Crystal & Space group & Case & Method & Displacement of surface carbon atoms away from the middle of the slab [Å] \\
\hline
zirconium titanium carbide Zr$_{2}$TiC$_{3}$ & P-3m1 & (10-10) surface plane, terminated by C (out of ZrC), with Zr (out of ZrC) and TiC beneath & r²SCAN & -0.42 \\